Computed values

Q: What does r²SCANh, of the electrons alone, at long wavelengths give for Cd₃Ga₂O₁₂Ti₃ (space group P1)?
A: The refraction index is 2.264 and the birefringence is 0.091.

Task: estimate the DFT-HSE06 result for GaSbSiTe (space group P-6m2).
Answer: calculated minimum direct band gap 1.48 eV